Computed values

PBEsol on rescaled r2SCAN geometries predicts that the Zr_Cu + O_i defect complex in cubic Cu (space group Fm-3m, No. 225) (108 atoms in the defect-free supercell) (remark: not checked against measurements; only an order of magnitude, with no vibrational entropy) has a log10 of the equilibrium pairing constant (the pairs' concentration over the product of the lone atoms', all per host atom, in dilute solution at 100 °C) of 16.1 and a log10 of the equilibrium pairing constant (the pairs' concentration over the product of the lone atoms', all per host atom, in dilute solution at 400 °C) of 9.2.